{"formula": "L21 Co₂FeSi", "case": "(110)-oriented surface", "xc": "PET-MAD", "non-dissociative CO adsorption energy for structures optimised and evaluated with a machine-learning interatomic potential [eV]": -2.35}